Computed values

Calculations on hexagonal LaOs$_{2}$ in P6$_{3}$/mmc, hexagonal (relaxed using the r2SCAN functional) with r2SCAN + spin-orbit coupling + Boltzmann transport with a constant relaxation time (remark: the same calculation in r2SCAN missed its lab check on Hall coefficients for a constant mean free path; a component's sign depends on the scattering that is assumed) yield an ordinary Hall coefficient R$_{0}$ at 295 K in a weak field parallel to a (negative for electron-like carriers) of -0.312 ×10⁻¹⁰ m³/C, a low-field ordinary R$_{H}$ (295 K, H ∥ c) of -5.71 ×10⁻¹⁰ m³/C and an orientation-averaged normal Hall coefficient at 295 K (low field, negative for n-type conduction) of -2.11 ×10⁻¹⁰ m³/C.